When the reaction O-H* + SnMe(NMe2)3 → O-SnMe(NMe2)2* + HNMe2 (first ligand exchange) on α-cristobalite SiO<sub>2</sub>(101) surface with 4.9 single silanol groups/nm² (calculated in a cell of 1.63 square nanometers) is calculated with rev-vdW-DF2//r2SCAN+rVV10 (remark: r2SCAN+rVV10 missed its lab check on barriers; a barrierless path may exist), the intrinsic activation energy (adsorbed state to transition state) is 0.08 eV, the transition-state energy relative to the separated reactants is -1.25 eV, the E(TS) − E(adsorbed products) is 0.61 eV and the overall activation energy (maximum energy increase from any state to any later state, including desorption) is 0.52 eV.